Relaxed structures from a DFT study of SiHI2 adsorbed on Si-terminated PtSi(011) (axes b < a < c) precovered with 6.3 Cl per nm²

They can include metastable forms and reference structures, such as a clean host or a free molecule. Learned potentials proposed many of the starting structures, and made any amorphous part.

A slab (Cl10HI2Pt48Si49), relaxed in rev-vdW-DF2 with the first 48 atoms held:
110
Lattice="13.2958 0 0 -5.9615 11.8844 0 0 0 25" pbc="T T F"
Si 6.135 1.099 6
Si 12.101 1.52 6
Si 1.321 4.07 6
Si 7.286 4.491 6
Si -3.494 7.041 6
Si 2.472 7.462 6
Si 4.988 10.012 6
Si -2.342 10.433 6
Pt 3.877 0.831 6.859
Pt 8.06 2.352 6.859
Pt -0.938 3.802 6.859
Pt 3.245 5.323 6.859
Pt 7.544 6.773 6.859
Pt -1.569 8.294 6.859
Pt 2.729 9.744 6.859
Pt 6.912 11.265 6.859
Pt 10.164 0.376 7.21
Pt 1.167 1.826 7.21
Pt 5.35 3.347 7.21
Pt 9.648 4.797 7.21
Pt 0.535 6.318 7.21
Pt 4.834 7.768 7.21
Pt -4.279 9.289 7.21
Pt 0.019 10.739 7.21
Si 7.906 0.108 8.069
Si 10.422 2.658 8.069
Si 3.091 3.079 8.069
Si 5.607 5.629 8.069
Si -1.723 6.051 8.069
Si 0.793 8.601 8.069
Si 6.758 9.022 8.069
Si -4.021 11.572 8.069
Si 4.608 0.151 9.099
Si 7.124 2.701 9.099
Si -0.206 3.122 9.099
Si 2.31 5.672 9.099
Si 8.275 6.093 9.099
Si -2.505 8.643 9.099
Si 3.461 9.065 9.099
Si 5.977 11.615 9.099
Pt 0.567 0.984 9.958
Pt 4.866 2.433 9.958
Pt 9.049 3.955 9.958
Pt 0.051 5.405 9.958
Pt 4.234 6.926 9.958
Pt 8.533 8.376 9.958
Pt -0.58 9.897 9.958
Pt 3.719 11.347 9.958
Pt 6.948 0.47 10.27
Pt 11.171 1.958 10.265
Pt 2.15 3.45 10.27
Pt 6.368 4.936 10.261
Pt -2.695 6.435 10.309
Pt 1.508 7.914 10.259
Pt 5.805 9.354 10.277
Pt -3.255 10.859 10.277
Si 2.867 1.289 11.081
Si 8.925 1.652 11.091
Si -1.953 4.281 11.068
Si 4.125 4.642 11.12
Si 6.555 7.212 11.115
Si 1.723 10.204 11.079
Si 7.807 10.544 11.067
Si -0.749 7.636 11.235
Si -0.421 1.238 12.249
Si 5.527 1.532 12.241
Si 3.187 7.14 12.197
Si 4.408 10.524 12.191
Si 8.053 4.19 12.27
Si 0.765 4.62 12.254
Si 9.294 7.54 12.361
Si -1.657 10.034 12.355
Pt 5.681 3.805 12.879
Pt 0.337 11.185 12.897
Pt 10.526 0.934 13.03
Pt 1.581 2.433 13.024
Pt 0.893 6.932 12.995
Pt 5.159 8.289 13.035
Pt -1.194 3.39 13.125
Pt 10.063 5.331 13.096
Pt -3.979 9.851 13.078
Pt 6.672 10.836 13.115
Pt 3.549 0.401 13.181
Pt 7.879 1.935 13.176
Pt 7.31 6.413 13.198
Pt 2.499 9.386 13.186
Pt 3.067 4.912 13.259
Pt -1.766 7.864 13.696
Si 1.26 0.216 14.084
Si 3.822 2.733 14.091
Si 9.867 3.066 14.105
Si -0.896 5.643 14.117
Si 7.354 8.7 14.105
Si 0.299 9.088 14.223
Si 3.079 11.463 14.395
Si 4.513 6.438 14.475
Cl 7.472 0.681 15.479
Cl 6.205 5.518 15.496
Cl 0.589 0.669 15.99
Cl -0.286 5.053 16.008
Cl 4.22 2.429 16.101
Cl 3.456 7.055 16.148
Si -2.22 7.99 16.075
Cl 7.158 8.881 16.145
Cl 4.164 10.832 16.052
Cl 9.777 3.01 16.162
Cl 0.764 9.387 16.228
H -1.033 7.602 16.871
I -2.716 10.281 16.906
I 9.432 6.416 17.046

A slab (Cl10HI2Pt48Si49), relaxed in rev-vdW-DF2 with the first 48 atoms held:
110
Lattice="13.2958 0 0 -5.9615 11.8844 0 0 0 25" pbc="T T F"
Si 6.135 1.099 6
Si 12.101 1.52 6
Si 1.321 4.07 6
Si 7.286 4.491 6
Si -3.494 7.041 6
Si 2.472 7.462 6
Si 4.988 10.012 6
Si -2.342 10.433 6
Pt 3.877 0.831 6.859
Pt 8.06 2.352 6.859
Pt -0.938 3.802 6.859
Pt 3.245 5.323 6.859
Pt 7.544 6.773 6.859
Pt -1.569 8.294 6.859
Pt 2.729 9.744 6.859
Pt 6.912 11.265 6.859
Pt 10.164 0.376 7.21
Pt 1.167 1.826 7.21
Pt 5.35 3.347 7.21
Pt 9.648 4.797 7.21
Pt 0.535 6.318 7.21
Pt 4.834 7.768 7.21
Pt -4.279 9.289 7.21
Pt 0.019 10.739 7.21
Si 7.906 0.108 8.069
Si 10.422 2.658 8.069
Si 3.091 3.079 8.069
Si 5.607 5.629 8.069
Si -1.723 6.051 8.069
Si 0.793 8.601 8.069
Si 6.758 9.022 8.069
Si -4.021 11.572 8.069
Si 4.608 0.151 9.099
Si 7.124 2.701 9.099
Si -0.206 3.122 9.099
Si 2.31 5.672 9.099
Si 8.275 6.093 9.099
Si -2.505 8.643 9.099
Si 3.461 9.065 9.099
Si 5.977 11.615 9.099
Pt 0.567 0.984 9.958
Pt 4.866 2.433 9.958
Pt 9.049 3.955 9.958
Pt 0.051 5.405 9.958
Pt 4.234 6.926 9.958
Pt 8.533 8.376 9.958
Pt -0.58 9.897 9.958
Pt 3.719 11.347 9.958
Pt 6.921 0.469 10.24
Pt 2.149 3.414 10.248
Pt 6.359 4.905 10.224
Pt -2.691 6.421 10.247
Pt 1.539 7.898 10.232
Pt 11.149 1.966 10.265
Pt 5.803 9.377 10.255
Pt -3.258 10.855 10.294
Si 1.703 10.215 11.043
Si 8.889 1.664 11.14
Si -1.974 4.28 11.062
Si 4.127 4.606 11.065
Si 6.557 7.222 11.093
Si -0.729 7.616 11.068
Si 7.818 10.526 11.082
Si 2.89 1.247 11.195
Si -0.461 1.238 12.242
Si 4.406 10.581 12.248
Si 5.532 1.641 12.28
Si 8.027 4.23 12.297
Si 0.683 4.602 12.254
Si 3.238 7.192 12.252
Si -1.736 10.188 12.312
Si 9.162 7.685 12.367
Pt 1.552 2.415 12.991
Pt 5.622 3.984 13.027
Pt 10.046 5.41 13.013
Pt 0.865 6.933 12.951
Pt 5.272 8.358 13.008
Pt 0.394 11.279 12.981
Pt 10.501 1.01 13.053
Pt -1.239 3.403 13.136
Pt 2.957 4.918 13.107
Pt 2.465 9.346 13.106
Pt 6.692 10.86 13.085
Pt 7.271 6.368 13.167
Pt -1.819 7.912 13.175
Pt 7.828 1.964 13.283
Pt 3.638 0.5 13.428
Pt -4.024 9.835 13.779
Si 4.937 6.162 14.019
Si 1.195 0.247 14.147
Si 9.837 3.188 14.134
Si -1.01 5.72 14.068
Si 0.229 9.022 14.079
Si 2.695 11.635 14.055
Si 3.708 2.854 14.184
Si 7.19 8.808 14.583
Cl 6.687 2.322 15.468
Cl 7.886 7.078 15.754
Si -3.071 9.586 15.943
Cl 0.627 0.811 16.05
Cl 4.469 6.42 16.008
Cl -0.57 5.412 16.06
Cl 0.547 8.807 16.123
Cl 2.947 11.419 16.082
I -1.537 11.655 16.073
Cl 3.472 3.147 16.216
Cl 9.736 3.454 16.169
H -2.181 8.412 16.158
Cl 6.147 9.737 16.154
I -4.136 9.708 18.18

A slab (Cl10HI2Pt48Si49), relaxed in rev-vdW-DF2 with the first 48 atoms held:
110
Lattice="13.2958 0 0 -5.9615 11.8844 0 0 0 25" pbc="T T F"
Si 6.135 1.099 6
Si 12.101 1.52 6
Si 1.321 4.07 6
Si 7.286 4.491 6
Si -3.494 7.041 6
Si 2.472 7.462 6
Si 4.988 10.012 6
Si -2.342 10.433 6
Pt 3.877 0.831 6.859
Pt 8.06 2.352 6.859
Pt -0.938 3.802 6.859
Pt 3.245 5.323 6.859
Pt 7.544 6.773 6.859
Pt -1.569 8.294 6.859
Pt 2.729 9.744 6.859
Pt 6.912 11.265 6.859
Pt 10.164 0.376 7.21
Pt 1.167 1.826 7.21
Pt 5.35 3.347 7.21
Pt 9.648 4.797 7.21
Pt 0.535 6.318 7.21
Pt 4.834 7.768 7.21
Pt -4.279 9.289 7.21
Pt 0.019 10.739 7.21
Si 7.906 0.108 8.069
Si 10.422 2.658 8.069
Si 3.091 3.079 8.069
Si 5.607 5.629 8.069
Si -1.723 6.051 8.069
Si 0.793 8.601 8.069
Si 6.758 9.022 8.069
Si -4.021 11.572 8.069
Si 4.608 0.151 9.099
Si 7.124 2.701 9.099
Si -0.206 3.122 9.099
Si 2.31 5.672 9.099
Si 8.275 6.093 9.099
Si -2.505 8.643 9.099
Si 3.461 9.065 9.099
Si 5.977 11.615 9.099
Pt 0.567 0.984 9.958
Pt 4.866 2.433 9.958
Pt 9.049 3.955 9.958
Pt 0.051 5.405 9.958
Pt 4.234 6.926 9.958
Pt 8.533 8.376 9.958
Pt -0.58 9.897 9.958
Pt 3.719 11.347 9.958
Pt 11.162 1.933 10.229
Pt 6.352 4.929 10.238
Pt 6.955 0.445 10.254
Pt 2.123 3.447 10.305
Pt -2.681 6.404 10.258
Pt 1.555 7.886 10.3
Pt 5.786 9.402 10.279
Pt -3.275 10.888 10.254
Si 2.839 1.303 11.089
Si 8.924 1.645 11.053
Si -1.925 4.25 11.085
Si 4.095 4.642 11.083
Si 6.509 7.25 11.057
Si -0.671 7.562 11.079
Si 7.771 10.587 11.107
Si 1.746 10.169 11.189
Si -0.485 1.255 12.221
Si 9.205 7.55 12.236
Si -1.598 10.175 12.224
Si 5.498 1.621 12.272
Si 8.038 4.213 12.261
Si 3.112 7.214 12.309
Si 4.39 10.551 12.305
Si 0.673 4.702 12.366
Pt -3.987 9.829 12.893
Pt 10.464 0.976 13.027
Pt 5.666 3.952 12.965
Pt 10.089 5.368 13
Pt 0.424 11.33 13.016
Pt 3.57 0.466 13.144
Pt 7.789 1.938 13.114
Pt 1.493 2.402 13.116
Pt 7.263 6.368 13.11
Pt -1.793 7.904 13.088
Pt 5.206 8.332 13.051
Pt -1.217 3.393 13.155
Pt 2.984 4.939 13.179
Pt 6.687 10.896 13.232
Pt 2.486 9.399 13.408
Pt 0.792 6.871 13.739
Si 9.76 3.167 14.029
Si 3.756 2.756 14.088
Si 5.042 6.051 14.094
Si 7.468 8.721 14.064
Si 0.058 9.167 14.137
Si 2.616 11.77 14.167
Si 0.843 0.5 14.477
Si -1.304 5.867 14.563
Cl -3.427 11.471 15.496
Cl -0.624 4.214 15.79
Si 1.718 6.586 15.911
Cl 9.278 3.472 16.013
Cl 4.179 2.534 16.099
H 2.606 5.412 16.138
Cl 5.356 5.845 16.14
Cl -2.347 6.886 16.091
Cl 7.799 8.489 16.088
I 3.255 8.656 16.089
Cl -0.444 9.743 16.061
Cl 8.747 0.106 16.22
Cl -0.287 0.945 16.172
I 0.664 6.744 18.159

A slab (Cl10HI2Pt48Si49), relaxed in rev-vdW-DF2 with the first 48 atoms held:
110
Lattice="13.2958 0 0 -5.9615 11.8844 0 0 0 25" pbc="T T F"
Si 6.135 1.099 6
Si 12.101 1.52 6
Si 1.321 4.07 6
Si 7.286 4.491 6
Si -3.494 7.041 6
Si 2.472 7.462 6
Si 4.988 10.012 6
Si -2.342 10.433 6
Pt 3.877 0.831 6.859
Pt 8.06 2.352 6.859
Pt -0.938 3.802 6.859
Pt 3.245 5.323 6.859
Pt 7.544 6.773 6.859
Pt -1.569 8.294 6.859
Pt 2.729 9.744 6.859
Pt 6.912 11.265 6.859
Pt 10.164 0.376 7.21
Pt 1.167 1.826 7.21
Pt 5.35 3.347 7.21
Pt 9.648 4.797 7.21
Pt 0.535 6.318 7.21
Pt 4.834 7.768 7.21
Pt -4.279 9.289 7.21
Pt 0.019 10.739 7.21
Si 7.906 0.108 8.069
Si 10.422 2.658 8.069
Si 3.091 3.079 8.069
Si 5.607 5.629 8.069
Si -1.723 6.051 8.069
Si 0.793 8.601 8.069
Si 6.758 9.022 8.069
Si -4.021 11.572 8.069
Si 4.608 0.151 9.099
Si 7.124 2.701 9.099
Si -0.206 3.122 9.099
Si 2.31 5.672 9.099
Si 8.275 6.093 9.099
Si -2.505 8.643 9.099
Si 3.461 9.065 9.099
Si 5.977 11.615 9.099
Pt 0.567 0.984 9.958
Pt 4.866 2.433 9.958
Pt 9.049 3.955 9.958
Pt 0.051 5.405 9.958
Pt 4.234 6.926 9.958
Pt 8.533 8.376 9.958
Pt -0.58 9.897 9.958
Pt 3.719 11.347 9.958
Pt 6.97 0.463 10.264
Pt 11.162 1.958 10.284
Pt 2.133 3.452 10.302
Pt 6.361 4.924 10.261
Pt -2.697 6.409 10.259
Pt 1.565 7.919 10.271
Pt 5.803 9.387 10.272
Pt -3.287 10.888 10.261
Si 2.847 1.3 11.085
Si 8.917 1.647 11.104
Si -1.962 4.272 11.066
Si 4.119 4.638 11.117
Si 6.519 7.235 11.095
Si -0.694 7.601 11.054
Si 7.76 10.593 11.115
Si 1.785 10.195 11.217
Si -0.451 1.232 12.219
Si -1.684 10.117 12.195
Si 5.522 1.651 12.257
Si 8 4.2 12.303
Si 0.728 4.624 12.285
Si 3.214 7.198 12.297
Si 9.16 7.506 12.278
Si 4.386 10.541 12.26
Pt -4.002 9.793 12.874
Pt 0.285 11.258 12.852
Pt 5.66 3.963 13.041
Pt 10.02 5.342 13.042
Pt 0.857 6.966 13.003
Pt 5.211 8.385 13.036
Pt 3.567 0.475 13.142
Pt 10.505 0.947 13.064
Pt 1.511 2.403 13.118
Pt -1.216 3.412 13.143
Pt -1.829 7.829 13.128
Pt 7.842 1.945 13.172
Pt 2.989 4.908 13.208
Pt 7.201 6.368 13.196
Pt 6.717 10.904 13.27
Pt 2.462 9.442 13.475
Si 3.777 2.745 14.102
Si 9.821 3.11 14.097
Si -1.022 5.715 14.077
Si 7.456 8.716 14.103
Si 0.052 9.163 14.052
Si 4.925 6.141 14.175
Si 0.869 0.528 14.497
Si 3.222 11.483 14.567
Cl 7.542 0.626 15.543
Cl -3.437 11.444 15.505
Cl 2.58 8.318 15.652
Cl -0.58 9.408 16.003
Cl 4.241 2.424 16.086
Cl -0.668 5.494 16.091
Cl 7.929 8.52 16.105
Cl -0.106 1.324 16.151
Cl 9.737 3.23 16.154
Cl 4.406 11.087 16.218
Si 4.825 6.381 16.541
H 5.108 7.767 16.993
I 6.806 5.026 17.179
I 2.853 5.512 17.721

A slab (Cl10HI2Pt48Si49), relaxed in rev-vdW-DF2 with the first 48 atoms held:
110
Lattice="13.2958 0 0 -5.9615 11.8844 0 0 0 25" pbc="T T F"
Si 6.135 1.099 6
Si 12.101 1.52 6
Si 1.321 4.07 6
Si 7.286 4.491 6
Si -3.494 7.041 6
Si 2.472 7.462 6
Si 4.988 10.012 6
Si -2.342 10.433 6
Pt 3.877 0.831 6.859
Pt 8.06 2.352 6.859
Pt -0.938 3.802 6.859
Pt 3.245 5.323 6.859
Pt 7.544 6.773 6.859
Pt -1.569 8.294 6.859
Pt 2.729 9.744 6.859
Pt 6.912 11.265 6.859
Pt 10.164 0.376 7.21
Pt 1.167 1.826 7.21
Pt 5.35 3.347 7.21
Pt 9.648 4.797 7.21
Pt 0.535 6.318 7.21
Pt 4.834 7.768 7.21
Pt -4.279 9.289 7.21
Pt 0.019 10.739 7.21
Si 7.906 0.108 8.069
Si 10.422 2.658 8.069
Si 3.091 3.079 8.069
Si 5.607 5.629 8.069
Si -1.723 6.051 8.069
Si 0.793 8.601 8.069
Si 6.758 9.022 8.069
Si -4.021 11.572 8.069
Si 4.608 0.151 9.099
Si 7.124 2.701 9.099
Si -0.206 3.122 9.099
Si 2.31 5.672 9.099
Si 8.275 6.093 9.099
Si -2.505 8.643 9.099
Si 3.461 9.065 9.099
Si 5.977 11.615 9.099
Pt 0.567 0.984 9.958
Pt 4.866 2.433 9.958
Pt 9.049 3.955 9.958
Pt 0.051 5.405 9.958
Pt 4.234 6.926 9.958
Pt 8.533 8.376 9.958
Pt -0.58 9.897 9.958
Pt 3.719 11.347 9.958
Pt 6.37 4.949 10.244
Pt -2.703 6.409 10.243
Pt 1.515 7.895 10.244
Pt 6.932 0.465 10.253
Pt 11.157 1.965 10.256
Pt 2.165 3.432 10.297
Pt 5.805 9.367 10.283
Pt -3.256 10.867 10.26
Si 1.715 10.202 11.038
Si 8.901 1.663 11.142
Si -1.937 4.267 11.056
Si 4.125 4.642 11.13
Si 6.532 7.221 11.12
Si -0.743 7.607 11.135
Si 7.809 10.549 11.075
Si 2.899 1.272 11.171
Si -0.402 1.243 12.247
Si 3.232 7.143 12.195
Si 4.419 10.552 12.231
Si 5.558 1.571 12.298
Si 8.07 4.189 12.271
Si 0.785 4.599 12.256
Si 9.238 7.578 12.285
Si -1.608 10.167 12.313
Pt 5.706 3.872 12.832
Pt 10.565 0.987 13.025
Pt 10.09 5.354 12.994
Pt 0.918 6.911 12.998
Pt -3.976 9.918 13.04
Pt 0.465 11.265 12.997
Pt 1.597 2.437 13.097
Pt -1.168 3.4 13.139
Pt 5.189 8.313 13.068
Pt 2.495 9.326 13.103
Pt 6.667 10.826 13.127
Pt 7.32 6.417 13.19
Pt 3.6 0.447 13.34
Pt 7.906 1.93 13.323
Pt 3.057 4.959 13.283
Pt -1.741 7.892 13.308
Si 1.228 0.221 14.08
Si 9.905 3.146 14.139
Si -0.918 5.675 14.071
Si 7.397 8.692 14.134
Si 0.283 9.049 14.119
Si 2.785 11.593 14.065
Si 3.878 2.855 14.152
Si 4.51 6.485 14.515
Cl 6.18 5.521 15.53
Cl -2.802 8.248 15.504
Cl 6.944 1.967 15.584
Cl 0.439 0.393 15.985
Cl 3.251 11.26 16.04
Cl -0.603 5.488 16.089
Cl 9.831 3.437 16.172
Cl 3.495 7.222 16.167
Cl 7.293 8.716 16.192
Cl 0.383 9.131 16.17
I -1.936 11.834 16.382
Si 4.163 2.466 16.458
H 5.253 2.882 17.373
I 2.139 3.419 17.502

A slab (Cl10Pt48Si48), relaxed in rev-vdW-DF2 with the first 48 atoms held:
106
Lattice="13.2958 0 0 -5.9615 11.8844 0 0 0 25" pbc="T T F"
Si 6.135 1.099 6
Si 12.101 1.52 6
Si 1.321 4.07 6
Si 7.286 4.491 6
Si -3.494 7.041 6
Si 2.472 7.462 6
Si 4.988 10.012 6
Si -2.342 10.433 6
Pt 3.877 0.831 6.859
Pt 8.06 2.352 6.859
Pt -0.938 3.802 6.859
Pt 3.245 5.323 6.859
Pt 7.544 6.773 6.859
Pt -1.569 8.294 6.859
Pt 2.729 9.744 6.859
Pt 6.912 11.265 6.859
Pt 10.164 0.376 7.21
Pt 1.167 1.826 7.21
Pt 5.35 3.347 7.21
Pt 9.648 4.797 7.21
Pt 0.535 6.318 7.21
Pt 4.834 7.768 7.21
Pt -4.279 9.289 7.21
Pt 0.019 10.739 7.21
Si 7.906 0.108 8.069
Si 10.422 2.658 8.069
Si 3.091 3.079 8.069
Si 5.607 5.629 8.069
Si -1.723 6.051 8.069
Si 0.793 8.601 8.069
Si 6.758 9.022 8.069
Si -4.021 11.572 8.069
Si 4.608 0.151 9.099
Si 7.124 2.701 9.099
Si -0.206 3.122 9.099
Si 2.31 5.672 9.099
Si 8.275 6.093 9.099
Si -2.505 8.643 9.099
Si 3.461 9.065 9.099
Si 5.977 11.615 9.099
Pt 0.567 0.984 9.958
Pt 4.866 2.433 9.958
Pt 9.049 3.955 9.958
Pt 0.051 5.405 9.958
Pt 4.234 6.926 9.958
Pt 8.533 8.376 9.958
Pt -0.58 9.897 9.958
Pt 3.719 11.347 9.958
Pt 6.957 0.466 10.264
Pt 11.175 1.96 10.299
Pt 2.137 3.456 10.284
Pt 6.359 4.937 10.262
Pt -2.693 6.412 10.264
Pt 1.544 7.914 10.279
Pt 5.798 9.368 10.301
Pt -3.267 10.869 10.27
Si 2.854 1.302 11.078
Si 8.934 1.638 11.104
Si -1.953 4.273 11.089
Si 4.11 4.649 11.133
Si 6.517 7.225 11.102
Si -0.702 7.593 11.082
Si 1.737 10.21 11.121
Si 7.791 10.56 11.083
Si 5.517 1.567 12.235
Si 3.196 7.177 12.235
Si 4.393 10.533 12.228
Si -0.443 1.228 12.282
Si 8.034 4.191 12.262
Si 0.739 4.615 12.295
Si 9.203 7.563 12.299
Si -1.657 10.101 12.277
Pt 5.658 3.835 12.893
Pt 0.33 11.23 12.893
Pt 10.041 5.354 13.041
Pt 10.514 0.932 13.12
Pt 1.547 2.421 13.074
Pt 0.886 6.927 13.059
Pt 5.16 8.31 13.125
Pt -3.969 9.878 13.06
Pt 3.544 0.419 13.164
Pt 7.863 1.936 13.165
Pt -1.216 3.399 13.178
Pt 7.262 6.4 13.161
Pt -1.796 7.828 13.173
Pt 6.68 10.828 13.164
Pt 3.043 4.936 13.277
Pt 2.471 9.407 13.273
Si 1.292 0.175 14.113
Si 3.807 2.749 14.095
Si 9.81 3.121 14.106
Si -0.998 5.696 14.113
Si 7.431 8.674 14.118
Si 0.178 9.092 14.104
Si 4.498 6.446 14.518
Si 3.15 11.412 14.498
Cl 7.531 0.601 15.536
Cl 6.186 5.519 15.528
Cl 0.874 0.397 16.121
Cl 4.247 2.412 16.089
Cl 9.469 3.421 16.123
Cl -0.616 5.439 16.124
Cl 7.803 8.527 16.143
Cl -0.283 9.325 16.104
Cl 3.418 7.07 16.181
Cl 4.251 10.787 16.15
